[HSE06] YAm3N4 (Cmmm): calculated E_g = 0.00 eV
[r²SCAN] LaRh3Sn2 (P6mm): enthalpy of formation = -0.76 eV atom⁻¹